Simulation summary

- α-cristobalite SiO2 (101) with silanol number αOH = 4.9 nm⁻² (single silanols), Al atom (in CH3AlClO3; bonded to C and Cl, and to 2 O of the surface) of the adsorbed product of the step O-AlMeCl* + O3 → O-AlCl(CH2-OOOH)* (earlier: AlMe2Cl monomer binds at O-H and loses Me as CH4), surface coverage 0.61 nm⁻²: r2SCAN+rVV10 (remark: the product may have lower forms) Al–C bond length 2.00 Å, Al–Cl bond length 2.15 Å, smallest r(Al–O) to a substrate atom 1.73 Å, largest Al(adsorbate)–O(surface) bond distance 1.87 Å, height relative to the topmost heavy atom of the surface before adsorption 0.9 Å
- bare Ge(100), with buckled dimers (p(2×2)), Al atom (in C2H6Al; bonded to 2 C, and to 2 Ge of the surface) of the adsorbed product of the step AlMe3 → AlMe2* + Me*, coverage 0.78 per nm²: r2SCAN+rVV10 (remark: the product may have lower forms) Al–C bond length 1.96 Å, smallest r(Al–Ge) to a substrate atom 2.60 Å, largest Al(adsorbate)–Ge(surface) bond distance 2.71 Å, height relative to the topmost heavy atom of the surface before adsorption 1.6 Å